We ran optB86b-vdW on r2SCAN geometries on Cr migration by the interstitial mechanism in Hf (P63/mmc) and found that its magnetic moment of Cr (in the lowest state) is 0 μB. When Crᵢ migration in hexagonal NbB₂ (P6/mmm) is calculated with r²SCAN, the magnetic moment of Cr (in the lowest state) is 0 μB, the relaxation volume (in the lowest state) is 19.3 Å³ and the shortest Cr-B distance (in the lowest state) is 1.95 Å. We ran optB86b-vdW on r2SCAN geometries on Cr migration by the vacancy mechanism in Re (P63/mmc) (on Re's site, paired with a vacancy of Re) and found that its magnetic moment of Cr (at the transition state) is 0 μB.